Simulation summary

the Si(OSiH₃)₃-OSiH₃ cluster model of SiO₂ at the third transition state of silicon–oxygen bond scission by H₂F₃⁻ in water (3 further explicit waters, etchant at 1 mol/L, associative path; at this point: Si-O breaks) was studied in B3LYP-D4/C-PCM, where its Si(central)–O(leaving) bond length equals 2.268 Å and its absolute value of the imaginary frequency equals 109 1/cm.
An O atom (bonded to H and C, and to In of the surface; donating an H bond to O) of intact adsorbed MeOH on bare (111) slab of bixbyite-phase In₂O₃ (coverage 0.56 per nm²) was studied in r2SCAN on r2SCAN+rVV10 geometries, where its ground-state Bader charge of O equals -1.24 e, its O Bader charge (core-hole state, incl. hole charge) equals -0.78 e and its change in adsorbate Bader electron population from the ground state to the core-hole state (overestimates electron transfer) equals 0.20.
A Se atom (bonded to 3 W at 2.49 to 2.51 Å; 3.5 Å from the defect's centre; 1.4 Å into the monolayer WSe2 from the other interface) at a Se vacancy (charge -2; 1.6 Å into the monolayer WSe2 from the interface) in a stack of a-HfO₂/ML-WSe₂ was studied in HSE06 on HSE06+D3(BJ) geometries (remark: one small model of the interface), where its ground-state IAO charge of Se equals -0.19 e.
Within r2SCAN+rVV10, a near-interface oxygen interstitial in a-HfO₂/ML-WS₂ (3.7 Å into the amorphous HfO2 from interface 2, bonded to 2 Hf at charge 0, bonded to 4 Hf at charge -2, Fermi level at the VBM of monolayer WS2, against O2 molecules) (remark: one site in one model; the defect moves or rebonds away from this site; not checked against measurements) is found to have a defect formation energy in charge state 0 of 0.49 eV.
the reaction IrCp(CO)2* → Ir(cyclo[CCHCHCHCH])(CO)2* + H* on Ir(211) precovered with 7.7 O per nm² (1.82 nm² cell) was studied in rev-vdW-DF2 (remark: this method missed its lab check on clean surfaces' barriers; further bonds break past the saddle), where its apparent activation energy relative to the gas-phase reactant equals -1.48 eV and its TS energy shift, covered minus clean surface, gas-referenced equals 2.70 eV.
H_i near the interface of nitrided SiO₂ with polar-face 4H-SiC (0.3 Å into the amorphous SiO2 from interface 2, the C face, (000-1), of 4H-SiC against nitrided SiO2, bonded to 1 N at charge +1, bonded to 1 C at charge -1) was studied in HISS (remark: one site in one model; includes a wider rearrangement of the stack; its rebonding leaves an atom further out short of a bond; the same calculation in HSE06 missed its lab check), where its trap energy ET − EV for the +1/-1 transition, with EV of 4H-SiC equals 1.87 eV.
Si_Hf–V_O complex at the 180° (100) domain wall in orthorhombic Pca2_1 HfO₂ (with the tetragonal pattern reversed and the polar layers in register, charge 0, defect at (0, 0, 0) and (0.25, -0.25, 0.25) of the non-polar parent's cell, 3-fold O site, one defect per 51 Å² of wall) was studied in HSE06 on r2SCAN+rVV10 geometries (remark: not checked against measurements; the defect partly reverses its neighbours; the wall is held partway through a step, so it depends on the defects' spacing), where its energy of attraction between the defect and the domain wall (negative if they repel) equals 0.614 eV.
A Mg–Y defect pair (Mg_Zr–Y_Zr) in monoclinic zirconia in P2₁/c (charge 0, spin 1/2, about C1 symmetry, nucleus: O with 3 Zr at 2.07 to 2.14 Å, 2.6 Å from the atom with the most spin) was studied in PBEsol on HSE06 geometries, where its a_iso(¹⁷O) equals -5.59 MHz, its A_dip(¹⁷O) (A∥ = A_iso + 2A_dip) equals -9.40 MHz, its nuclear quadrupole coupling constant of ¹⁷O equals -0.89 MHz and its local spin population from Voronoi analysis equals 0.059 electrons.
a substrate-free TiO₂ film (tetragonal rutile, P42/mnm) with (110) orientation and 6 layers of cations (2×1 cell, bare, doped with 1 Ge for Ti per 38 Å² cell, dopants in the outermost cation layer) was studied in r2SCAN on r2SCAN+rVV10 geometries (remark: the same calculation in r2SCAN+rVV10 missed its lab check), where its segregation energy of germanium relative to the middle of the film, negative if favourable equals -0.067 eV per Ge.
Within r2SCAN+rVV10, one Ne atom in amorphous-phase SnO₂ (at one cell's bottleneck, in a ring of 5 Sn and 5 O atoms, centred 1.64 Å from the nearest atom of the undisturbed glass, closest contact Ne to O 2.19 Å, at the transition state) (remark: a learned potential made the glass) is found to have a Ne Bader charge of -0.07 e, a Δr_max of the host atoms of 0.58 Å and a strain energy of the glass network of 1.01 eV.
tantalum disilicide (TaSi₂) in P6₂22 (C40 structure, in tension along [2-1-10], other stresses relaxed) was studied in r2SCAN, where its volume change at 1% tensile strain equals 0.7 %, its volume change at 2.5% tensile strain equals 1.7 %, its volume change at 5% tensile strain equals 3.5 %, its volume change at 7.5% tensile strain equals 5.3 %, its volume change at 10% tensile strain equals 7.1 % and its volume change at 12.5% tensile strain equals 8.9 %.
Within r2SCAN+rVV10, Hf₀.₅Zr₀.₅O₂ (Pbcn, SG 60) with tin at 6.25% of cation sites (clamped to the polar phase's (001) plane at 0% biaxial strain, in its own lowest orientation, one quasi-random Hf15Zr15Sn2O64 cell) (remark: not checked against measurements) is found to have a minimum pseudocubic lattice parameter of 5.036 Å, a median of the three pseudocubic lattice parameters of 5.255 Å and a max(apc, bpc, cpc) of 5.600 Å.
Ti on Hf's site next to a vacancy of O in HfO2 in Pca21 (charge +1, spin 1/2, on the O site with 4 Hf at a mean 2.18 Å, about C1 symmetry, nucleus: O with 3 Hf at 2.09 to 2.32 Å and 1 Ti at 2.23 Å, 2.23 Å from the atom with the most spin) was studied in HSE06 (remark: the electron may be partly the host's own), where its a_iso(¹⁷O) equals -0.78 MHz, its A_dip(¹⁷O) (A∥ = A_iso + 2A_dip) equals -1.81 MHz, its nuclear quadrupole coupling constant of ¹⁷O equals 1.06 MHz, its quadrupolar asymmetry parameter ηQ equals 0.60, its local spin population from Voronoi analysis equals 0.018 electrons and its p contribution to the site's PAW-sphere spin magnetisation equals 0.003 electrons.
The reaction Si-Si + H2S → Si-SH + H-Si of one molecule with one Si-Si bond in a-Si:H with 10 at.% H (H₁₂Si₁₀₈ model) (at one 2.35 Å bond picked for a low transition state, with the attacked Si bonded to 4 Si, and the leaving Si to 4 Si at angles of 99°, 104° and 119° to the bond) was studied in PBE0-D3(BJ) on r2SCAN+rVV10 geometries (remark: the same calculation in r2SCAN+rVV10 missed its lab check on reaction energies; a learned potential made the glass; other bonds change too; some cells of the glass have a lower form), where its reaction energy ΔE referenced to the isolated molecule and the bare glass, negative if favorable equals -0.53 eV.
the reaction Ru(C2H5)Cp(CO)2* → Ru(C2H5)(CO)2* + (Cp)* on Ru(10-15) precovered with 1.8 (Cp) per nm² (1.69 nm² cell) was studied in rev-vdW-DF2 (remark: this method missed its lab check on clean surfaces' barriers; the barrier may be far too high, as the path may not begin at the reactant's lowest pose; DFT didn't follow the whole path), where its reaction barrier measured from the adsorbed reactant equals 1.32 eV and its apparent activation energy relative to the gas-phase reactant equals -1.82 eV.
One H2O molecule in amorphous-phase Y₂Si₂O₇ (at one cell's bottleneck, in a ring of 3 Y, 3 Si and 6 O atoms, centred 1.95 Å from the nearest atom of the undisturbed glass, closest contact H to O 1.47 Å, at the transition state) was studied in r2SCAN+rVV10 (remark: a learned potential made the glass; for the intact gas, which may also react with the glass; a lower path may be missing), where its ω_harm of the guest (highest mode, fixed host) equals 3520 1/cm, its rigid-host harmonic frequency ω of guest mode 2 (in descending order of frequency) equals 2990 1/cm, its 3rd highest harmonic frequency from the guest-only partial Hessian equals 1510 1/cm, its 4th highest harmonic normal-mode frequency of the gas species with the glass network fixed equals 1000 1/cm, its 5th highest harmonic normal-mode frequency of the gas species with the glass network fixed equals 750 1/cm and its 6th highest harmonic normal-mode frequency of the gas species with the glass network fixed equals 610 1/cm.